Calculated properties

CaMg3(CO3)4 [R32], interstitial O / r²SCAN with HSE06 band edges (remark: further charges may be stable) / unpaired electron count at charge 0: 0.00 / unpaired electron count at charge -1: 1 / unpaired electron count at charge -2: 0.00
(111)-oriented Pb3SnTe4 surface [P4/mmm], outermost layer PbTe, subsurface SnTe, from the bulk band edges / HSE06 / valence band maximum below the vacuum level: 4.28 eV
ZnBeGe2N4 [I-4], Zn vacancy / DD-RSH-CAM / (4+/3+) level relative to the valence band maximum: 0.56 eV / (4+/3+) level's depth below the conduction band minimum: 3.80 eV / (3+/2+) level relative to the valence band maximum: 0.58 eV / (3+/2+) level's depth below the conduction band minimum: 3.78 eV / (2+/0) level relative to the valence band maximum: 0.71 eV / (2+/0) level's depth below the conduction band minimum: 3.65 eV
zircon-type ZrSiO4, Y–Y complex (Y_Zr–Y_Zr) / HSE06 (remark: shallow levels aren't counted) / q_max (most positive stable charge): 0 e / most negative thermodynamically stable charge state: -2 e
Pb2ZrTiO6 [R3m], W-for-Pb substitution, site 3a at 0 0 0.5 / DD-RSH-CAM / full width at half maximum of the emission band at room temperature for hole capture at charge +3: 0.71 eV
MgRu2O6 [P42/mnm] / r2SCAN / ΔH_f: -1.53 eV atom⁻¹
beta-Ge3N4 [P63/m], P-for-N substitution, site 6h at 0.33 0.3 0.25 / r²SCAN with HSE06 band edges / (2+/+) level relative to the valence band maximum: 0.02 eV / (2+/+) level's depth below the conduction band minimum: 3.68 eV / (+/0) level relative to the valence band maximum: 1.03 eV / (+/0) level's depth below the conduction band minimum: 2.67 eV
AlB2-type TaB2 [P6/mmm], (10-10) surface, ending in half a plane of Ta over B / r2SCAN / surface energy per unit area: 2.55 J m-2
Fe5Ge [P-3m1], (0001) surface, ending in Ge over Fe / r2SCAN / work function Φ: 4.92 eV
V0.733Mn0.267B [Cmcm], random substitutional alloy / r2SCAN / average magnitude of the local V spin moment (atomic spheres): 0.05 μ_B / average magnitude of the local Mn spin moment (atomic spheres): 2.19 μ_B
InSbO4 [P21/c], H interstitial / DD-RSH-CAM / (+/0) level relative to the valence band maximum: 4.00 eV / (+/0) level's depth below the conduction band minimum: 0.02 eV
defect chalcopyrite ZnGa2Te4, interstitial Te / HSE06 / (2+/0) level relative to the valence band maximum: 0.30 eV / (2+/0) level's depth below the conduction band minimum: 1.50 eV / (0/-) level relative to the valence band maximum: 1.68 eV / (0/-) level's depth below the conduction band minimum: 0.12 eV